{"compound": "Ba3Pd4As4", "space_group": "Pmmm", "method": "r²SCAN", "maximum ρλ over the transport axes [×10⁻¹⁶ Ω m²]": 34.7}
{"compound": "YPt3", "space_group": "P6_3/mmc", "method": "r²SCAN", "average Y Bader charge [e]": 1.81, "average Pt Bader charge [e]": -0.60}